YFeC (yttrium iron carbide) (#131) was studied in r2SCAN, where its yttrium 4d occupation number per atom equals 2.0, its iron 3d occupation number per atom equals 6.6, its occupied Fe 3d band centre relative to E$_F$ equals -1.77 eV, its carbon 2p occupation number per atom equals 3.5 and its occupied C 2p band centre relative to E$_F$ equals -2.49 eV.
the Nb-Mn-Ga compound Nb$_3$Mn$_2$Ga$_3$ (#71) was studied in r2SCAN, where its gallium 4p occupation number per atom equals 2.3 and its occupied Ga 4p band centre relative to E$_F$ equals -3.39 eV.
Ag$_2$CoI$_4$ (silver cobalt iodide) (#121) was studied in r2SCAN+U+rVV10, where its silver 4d occupation number per atom equals 9.9, its occupied Ag 4d band center relative to the valence band maximum equals -2.74 eV, its cobalt 3d occupation number per atom equals 7.3, its occupied Co 3d band center relative to the valence band maximum equals -4.05 eV, its iodine 5p occupation number per atom equals 5.5 and its occupied I 5p band center relative to the valence band maximum equals -2.13 eV.
AsLa$_2$O$_2$PRh$_2$ (#99) was studied in r2SCAN, where its lanthanum 5d occupation number per atom equals 1.4, its occupied La 5d band centre relative to E$_F$ equals -4.46 eV, its lanthanum 4f occupation number per atom equals 0.2, its occupied La 4f band centre relative to E$_F$ equals -3.62 eV, its rhodium 4d occupation number per atom equals 8.2 and its occupied Rh 4d band centre relative to E$_F$ equals -3.55 eV.
Within r2SCAN, the Zr-Co-Ru compound Zr$_4$CoRu$_3$ (#123) is found to have a zirconium 4d occupation number per atom of 3.0, an occupied Zr 4d band centre relative to E$_F$ of -2.70 eV, a cobalt 3d occupation number per atom of 7.7, an occupied Co 3d band centre relative to E$_F$ of -2.38 eV, a ruthenium 4d occupation number per atom of 7.4 and an occupied Ru 4d band centre relative to E$_F$ of -2.70 eV.
the Sc-Mg-Zr compound Sc$_2$Mg$_3$Zr (#123) was studied in r2SCAN, where its scandium 3d occupation number per atom equals 2.0, its occupied Sc 3d band centre relative to E$_F$ equals -0.91 eV, its zirconium 4d occupation number per atom equals 3.6 and its occupied Zr 4d band centre relative to E$_F$ equals -1.11 eV.
the Sr-Au-Ga-Sn compound Sr$_2$Au$_3$Ga$_4$Sn (#115) was studied in r2SCAN, where its gold 5d occupation number per atom equals 9.6, its occupied Au 5d band centre relative to E$_F$ equals -5.09 eV, its gallium 4s occupation number per atom equals 1.4, its occupied Ga 4s band centre relative to E$_F$ equals -6.31 eV, its gallium 4p occupation number per atom equals 2.5 and its occupied Ga 4p band centre relative to E$_F$ equals -3.04 eV.
the Sc-Hf-Ga compound ScHf$_3$Ga$_{12}$ (#99) was studied in r2SCAN, where its scandium 3d occupation number per atom equals 2.1, its occupied Sc 3d band centre relative to E$_F$ equals -2.13 eV, its hafnium 5d occupation number per atom equals 3.4, its occupied Hf 5d band centre relative to E$_F$ equals -2.80 eV, its gallium 4s occupation number per atom equals 1.0 and its occupied Ga 4s band centre relative to E$_F$ equals -6.58 eV.
Within r2SCAN, Hf$_2$InB (hafnium indium boride) (#166) is found to have a hafnium 5d occupation number per atom of 2.9, an occupied Hf 5d band centre relative to E$_F$ of -1.97 eV, an indium 5s occupation number per atom of 1.2, an occupied In 5s band centre relative to E$_F$ of -5.17 eV, an indium 5p occupation number per atom of 2.2 and an occupied In 5p band centre relative to E$_F$ of -2.27 eV.
the Zr-Ta-Ir compound ZrTaIr$_2$ (#38) was studied in r2SCAN, where its zirconium 4d occupation number per atom equals 3.0, its occupied Zr 4d band centre relative to E$_F$ equals -3.01 eV, its tantalum 5d occupation number per atom equals 3.8, its occupied Ta 5d band centre relative to E$_F$ equals -2.96 eV, its iridium 5d occupation number per atom equals 7.9 and its occupied Ir 5d band centre relative to E$_F$ equals -3.35 eV.
Within r2SCAN, PtAl$_4$Ge (platinum aluminum germanide) (#123) is found to have a platinum 5d occupation number per atom of 9.0, an occupied Pt 5d band centre relative to E$_F$ of -5.09 eV, an aluminum 3p occupation number per atom of 2.0, an occupied Al 3p band centre relative to E$_F$ of -4.45 eV, a germanium 4s occupation number per atom of 1.3 and an occupied Ge 4s band centre relative to E$_F$ of -9.54 eV.
Within r2SCAN, CeNiSb$_2$ (cerium nickel antimonide) (#11) is found to have an antimony 5s occupation number per atom of 1.6, an occupied Sb 5s band centre relative to E$_F$ of -9.52 eV, an antimony 5p occupation number per atom of 3.4 and an occupied Sb 5p band centre relative to E$_F$ of -2.99 eV.
Within r2SCAN+rVV10, ZnScInTe3 (Pnma) is found to have a zinc 3d occupation number per atom of 10, an occupied Zn 3d band center relative to the valence band maximum of -7.56 eV, a scandium 3d occupation number per atom of 1.7, an occupied Sc 3d band center relative to the valence band maximum of -2.55 eV, an indium 5s occupation number per atom of 1.9 and an occupied In 5s band center relative to the valence band maximum of -3.67 eV.
Within r2SCAN, Ba2RuO5(OH) (Cm) is found to have a hydrogen 1s occupation number per atom of 0.3 and an occupied H 1s band center relative to the valence band maximum of -5.98 eV.
the Ca-Ni-Cu-Al compound Ca$_3$Ni$_6$Cu$_2$Al (#166) was studied in r2SCAN, where its nickel 3d occupation number per atom equals 9.0, its occupied Ni 3d band centre relative to E$_F$ equals -1.58 eV, its copper 3d occupation number per atom equals 9.8, its occupied Cu 3d band centre relative to E$_F$ equals -3.04 eV, its aluminum 3p occupation number per atom equals 2.7 and its occupied Al 3p band centre relative to E$_F$ equals -2.88 eV.
InCr3Se3 (P63/m) was studied in r2SCAN, where its indium 5s occupation number per atom equals 1.9, its occupied In 5s band center relative to the valence band maximum equals -3.46 eV, its indium 5p occupation number per atom equals 1.0, its chromium 3d occupation number per atom equals 4.9, its occupied Cr 3d band center relative to the valence band maximum equals -1.67 eV and its selenium 4p occupation number per atom equals 4.6.
the Cu-Sn compound Cu$_3$Sn$_4$ (#166) was studied in r2SCAN, where its copper 3d occupation number per atom equals 9.7, its occupied Cu 3d band centre relative to E$_F$ equals -3.63 eV, its tin 5s occupation number per atom equals 1.6, its occupied Sn 5s band centre relative to E$_F$ equals -7.20 eV, its tin 5p occupation number per atom equals 2.7 and its occupied Sn 5p band centre relative to E$_F$ equals -3.52 eV.
Within r2SCAN, Mg2B2O5 (P21/c) is found to have a boron 2p occupation number per atom of 1.1, an occupied B 2p band center relative to the valence band maximum of -4.53 eV, an oxygen 2p occupation number per atom of 5.1 and an occupied O 2p band center relative to the valence band maximum of -2.71 eV.
ordered Cs$_{0.5}$Rb$_{0.5}$HgCl$_3$ (#15) was studied in r2SCAN+rVV10, where its cesium 5p occupation number per atom equals 6.0, its occupied Cs 5p band center relative to the valence band maximum equals -6.14 eV, its rubidium 4p occupation number per atom equals 6.0, its occupied Rb 4p band center relative to the valence band maximum equals -8.67 eV, its mercury 5d occupation number per atom equals 10 and its occupied Hg 5d band center relative to the valence band maximum equals -5.00 eV.
Within r2SCAN, Zr4C2Sb (Cmcm) is found to have an antimony 5p occupation number per atom of 3.6 and an occupied Sb 5p band centre relative to E$_F$ of -3.72 eV.
Within r2SCAN, CuInSSe (#160) is found to have a copper 3d occupation number per atom of 9.7, an occupied Cu 3d band centre relative to E$_F$ of -2.27 eV, an indium 5s occupation number per atom of 1.1, an occupied In 5s band centre relative to E$_F$ of -7.29 eV, an indium 5p occupation number per atom of 1.5 and a selenium 4p occupation number per atom of 4.8.
the Ag-In-Ga compound Ag$_6$InGa$_2$ (#2) was studied in r2SCAN, where its gallium 4s occupation number per atom equals 1.4, its occupied Ga 4s band centre relative to E$_F$ equals -6.47 eV, its gallium 4p occupation number per atom equals 2.5 and its occupied Ga 4p band centre relative to E$_F$ equals -3.44 eV.
Ra$_2$LuBiO$_6$ (radium lutetium bismuth oxide) (#225) was studied in r2SCAN, where its bismuth 6p occupation number per atom equals 1.2, its occupied Bi 6p band center relative to the valence band maximum equals -3.73 eV, its oxygen 2p occupation number per atom equals 5.1 and its occupied O 2p band center relative to the valence band maximum equals -1.47 eV.
CrZrNbO$_6$ (chromium zirconium niobium oxide) (#102) was studied in r2SCAN+U, where its oxygen 2p occupation number per atom equals 4.9 and its occupied O 2p band center relative to the valence band maximum equals -3.07 eV.